First-principles data

According to DFT-r2SCAN, Y3Co2Ge3 (space group Cmcm) has an elastic constant (C11) of 205 GPa, an elastic constant (C12) of 67.5 GPa, an elastic constant (C13) of 47.1 GPa, an elastic constant (C22) of 164 GPa, an elastic constant (C23) of 46.0 GPa and an elastic constant (C33) of 196 GPa.

According to DFT-r2SCAN, AgPtF$_5$ (space group C2/c, monoclinic) has an elastic constant (C11) of 66.9 GPa, an elastic constant (C12) of 21.3 GPa, an elastic constant (C13) of 46.3 GPa, an elastic constant (C22) of 40.7 GPa, an elastic constant (C23) of 23.9 GPa and an elastic constant (C33) of 75.8 GPa.